At the r2SCAN shifted to the HSE06 gap level, InLaO8P2 in P-3, #147 shows a n_o(589 nm) of 1.72 and a refractive index along the c axis at 589 nm of 1.75.

According to r2SCAN+rVV10 shifted to the HSE06 gap, Al2Na2SSe3 in C2, #5 has a refractive index at 589 nm in a direction 11° from the a axis of 2.15, an index of refraction for b-polarized light (589 nm) of 2.21 and a refractive index (589 nm, 23° from c) of 2.21.

At the r2SCAN shifted to the HSE06 gap level, Ba4O12PaRu3 in Cm, #8 shows a refractive index at 589 nm normal to the ab plane of 2.53, an index of refraction for b-polarized light (589 nm) of 2.19 and an index of refraction along a at a wavelength of 589 nm of 2.58.

According to r2SCAN shifted to the HSE06 gap, Au2CsH6K3 in P-3m1, #164 has a n_o(589 nm) of 1.94 and a refractive index along the c axis at 589 nm of 1.81.

At the r2SCAN shifted to the HSE06 gap level, CdMgPb2Rb4 in C2/m, #12 shows a n (λ = 589 nm, E nearly ⊥ bc) of 2.82, a refractive index (589 nm, 8° from c) of 3.17 and an index of refraction for b-polarized light (589 nm) of 1.83.

According to r2SCAN+rVV10 shifted to the HSE06 gap, Ba2Br8Ce in C2/m, #12 has an index of refraction along a at a wavelength of 589 nm of 1.97, an index of refraction for b-polarized light (589 nm) of 2.02 and a refractive index at 589 nm normal to the ab plane of 2.08.

At the r2SCAN shifted to the HSE06 gap level, FeOSe in P21/c, #14 shows a refractive index (589 nm, 45° from c) of 3.49, a refractive index at 589 nm in a direction 30° from the a axis of 3.95 and an index of refraction for b-polarized light (589 nm) of 4.82.

According to r2SCAN+U shifted to the HSE06 gap, Gd2O7V2 in P-1, #2 has a refractive index at 589 nm in a direction 49° from the b axis of 2.09, a refractive index (589 nm, 29° from c) of 2.11 and a refractive index at 589 nm in a direction 49° from the a axis of 2.22.

According to r2SCAN+U shifted to the HSE06 gap, double perovskite Ca2CoO6W has a refractive index along the c axis at 589 nm of 2.21, a refractive index along a* (λ = 589 nm) of 2.23 and an index of refraction for b-polarized light (589 nm) of 2.25.

At the r2SCAN+rVV10 shifted to the HSE06 gap level, Br8CaRb3Tl3 in R-3m, #166 shows a n_o(589 nm) of 1.85 and a refractive index along the c axis at 589 nm of 1.82.

According to r2SCAN+rVV10 shifted to the HSE06 gap, C32H32N2O2 in P-1, #2 has a refractive index at 589 nm in a direction 27° from the a axis of 1.61, an index of refraction at 589 nm almost perpendicular to the ab-plane of 1.94 and a refractive index at 589 nm in a direction 19° from the b axis of 4.47.

According to r2SCAN+U shifted to the HSE06 gap, CeLiO2 in P21/c, #14 has an index of refraction for b-polarized light (589 nm) of 2.04, a refractive index along a* (λ = 589 nm) of 2.04 and a refractive index along the c axis at 589 nm of 2.08.

According to r2SCAN shifted to the HSE06 gap, AlGeO6Pa in P-31c, #163 has a n_o(589 nm) of 2.01 and a refractive index along the c axis at 589 nm of 2.03.

According to r2SCAN+rVV10 shifted to the HSE06 gap, CsI4PdRb in Pmmm, #47 has an index of refraction along a at a wavelength of 589 nm of 1.75, an index of refraction for b-polarized light (589 nm) of 2.23 and a refractive index along the c axis at 589 nm of 2.18.

According to r2SCAN shifted to the HSE06 gap, K3BiPu2O9 in Cm has a refractive index at 589 nm in a direction 34° from the a axis of 2.33, a refractive index (589 nm, 35° from c) of 2.77 and an index of refraction for b-polarized light (589 nm) of 2.78.

According to r2SCAN shifted to the HSE06 gap, CdO6PaPu in P42nm, #102 has a n_o(589 nm) of 2.17 and a refractive index along the c axis at 589 nm of 2.25.

At the r2SCAN+U shifted to the HSE06 gap level, AlCoF6Li in P42nm, #102 shows a n_o(589 nm) of 1.44 and a refractive index along the c axis at 589 nm of 1.46.

At the r2SCAN shifted to the HSE06 gap level, Ca2LaO6Sb in Pc, #7 shows an index of refraction at 589 nm almost perpendicular to the ab-plane of 1.91, an index of refraction for b-polarized light (589 nm) of 1.93 and a refractive index at 589 nm in a direction 7° from the a axis of 1.93.

According to r2SCAN+rVV10 shifted to the HSE06 gap, KCd4SbP2 in R-3m has a n_o(589 nm) of 3.82 and a refractive index along the c axis at 589 nm of 3.99.

According to r2SCAN+rVV10 shifted to the HSE06 gap, Br4GdH2Pr in P-6m2, #187 has a n_o(589 nm) of 2.10 and a refractive index along the c axis at 589 nm of 2.01.

According to r2SCAN shifted to the HSE06 gap, O13Pb4Sb2Sn2 in Imm2, #44 has an index of refraction along a at a wavelength of 589 nm of 2.29, an index of refraction for b-polarized light (589 nm) of 2.28 and a refractive index along the c axis at 589 nm of 2.28.

According to r2SCAN shifted to the HSE06 gap, K2NaPbF8 in P2/m has a n (λ = 589 nm, E nearly ⊥ bc) of 1.43, an index of refraction for b-polarized light (589 nm) of 1.46 and a refractive index (589 nm, 3° from c) of 1.58.

According to r2SCAN+rVV10 shifted to the HSE06 gap, F8Ge2Zr in C2/m, #12 has a refractive index (589 nm, 5° from c) of 1.63, a n (λ = 589 nm, E nearly ⊥ bc) of 1.69 and an index of refraction for b-polarized light (589 nm) of 1.69.

At the r2SCAN+U shifted to the HSE06 gap level, LiSrWF8 in I-4 shows a n_o(589 nm) of 1.56 and a refractive index along the c axis at 589 nm of 1.61.